DFT results

Formula  Space group  Functional  C_abs/V of a small sphere in water (400–700 nm) [μm²/μm³]  C_abs/V of a small sphere in water (700–1350 nm) [μm²/μm³]
Ca2Cu2Ge3  Cmcm  DFT (r2SCAN)  11  9.4